Crystal; Space group; Method; Smallest principal value of the plasma frequency tensor [eV]; ω_p (maximum over directions) [eV]; a-axis plasma frequency [eV]; Unscreened plasma frequency along b [eV]; Unscreened plasma frequency along c [eV]; v_F (rms) [10⁵ m/s]
TiAsTe; Immm; r2SCAN+rVV10; 1.22; 1.90; 1.90; 1.22; 1.52; 4.27
intermetallic CaAgSn; P6̄m2; DFT (PBEsol); 2.46; 3.37; 3.37; 3.37; 2.46; 6.03
TaV2W2Si10; I4/mmm; DFT (r2SCAN); 1.77; 4.07; 4.07; 4.07; 1.77; 4.97
orthorhombic CaVO₃; -; DFT (r2SCAN); 1.86; 2.55; 2.16; 2.55; 1.86; 2.50
Cu₂SnTe₂Se; Imm2; r2SCAN+rVV10; 1.13; 1.70; 1.70; 1.13; 1.25; 3.63
intermetallic NdRh₂Al₁₀; Cmcm; DFT (r2SCAN); 2.43; 3.04; 2.65; 2.43; 3.04; 4.04
strontium bismuth nitride (Sr₉Bi₃N₂); P3̄m1; r2SCAN+rVV10; 1.92; 2.13; 2.13; 2.13; 1.92; 4.78
intermetallic Fe₆Ga₂Al; C2/m; DFT (r2SCAN); 4.28; 5.77; 5.53; 4.28; 5.72; 6.37
intermetallic Sr₂AgAl₃; Cm; DFT (r2SCAN); 2.52; 4.24; 3.39; 4.24; 2.71; 4.26
TaCo3Ga2; P-3m1; DFT (r2SCAN); 2.01; 2.31; 2.01; 2.01; 2.31; 3.10
magnesium titanium nitride (MgTi₃N₄); Cmmm; DFT (r2SCAN); 4.98; 5.12; 5.12; 4.98; 5.07; 5.52
lithium barium osmium oxide (LiBa₃Os₂O₉); P6₃/mmc; DFT (r2SCAN); 0.47; 0.77; 0.47; 0.47; 0.77; 0.84